DFT results

PBEsol gives tetragonal AgNiPd6 (space group P4/mmm) (+1% [001] uniaxial strain) (remark: doubtful: differences from other cells or methods may come from unequal k-meshes, smearings or other settings) a magnetocrystalline anisotropy energy (MAE, easy axis positive) of -0.022 meV atom⁻¹ and an E_MCA/V (easy axis positive) of -0.246 MJ/m³.

PBEsol gives orthorhombic PtFe3 (space group Cmmm) (at the lattice parameters of Fe3Ni) (remark: doubtful) a magnetocrystalline anisotropy energy (MAE, easy axis positive) of 0.256 meV atom⁻¹ and an E_MCA/V (easy axis positive) of 3.778 MJ/m³.

PBEsol predicts that orthorhombic PtCoRhTa (space group Pmmm) has a magnetocrystalline anisotropy energy (MAE, easy axis positive) of -0.020 meV atom⁻¹, an E_MCA/V (easy axis positive) of -0.232 MJ/m³, an element-resolved orbital moment for the most magnetic element of 0.000 μ_B, a Poisson's ratio (Hill) of 0.265, an aggregate compressional wave velocity VP of 5.500 km s⁻¹ and a transverse sound velocity vt of the polycrystalline aggregate of 3.111 km s⁻¹.

PBEsol predicts that tetragonal ZnPd4Co (space group P4/mmm) (remark: doubtful: differences from other cells or methods may come from unequal k-meshes, smearings or other settings) has a magnetocrystalline anisotropy energy (MAE, easy axis positive) of -0.061 meV atom⁻¹ and an E_MCA/V (easy axis positive) of -0.711 MJ/m³.

PBEsol gives MnAlPb (space group P4/nmm) (on the lattice of MnAlGe) (remark: doubtful) a magnetocrystalline anisotropy energy (MAE, easy axis positive) of 0.194 meV atom⁻¹ and an E_MCA/V (easy axis positive) of 2.166 MJ/m³.

WC predicts that tetragonal IrFe6Hf (space group P4/mmm) (remark: doubtful) has a magnetocrystalline anisotropy energy (MAE, easy axis positive) of -0.038 meV atom⁻¹ and an E_MCA/V (easy axis positive) of -0.486 MJ/m³.

PBEsol predicts that tetragonal Ir3FeMn4 (space group I4/mmm) (remark: doubtful) has a magnetocrystalline anisotropy energy (MAE, easy axis positive) of 0.189 meV atom⁻¹ and an E_MCA/V (easy axis positive) of 2.364 MJ/m³.

LDA gives cubic ordered Hf0.5Zr0.5Fe2 (space group F-43m) (-1% [001] uniaxial strain) (remark: doubtful) a magnetocrystalline anisotropy energy (MAE, easy axis positive) of -0.019 meV atom⁻¹, an E_MCA/V (easy axis positive) of -0.231 MJ/m³, an element-resolved orbital moment for the most magnetic element of 0.059 μ_B, an energy relative to the unstrained structure of 0.399 meV atom⁻¹ and an applied uniaxial stress (σ > 0 for tension) of -1.246 GPa.